Computed values

LAK predicts that HfV₄W (space group F4̄3m, cubic) (constrained to the TiV₄W lattice) has an average DOS within approximately ±0.2 eV of the Fermi level of 1.500 states/eV per atom.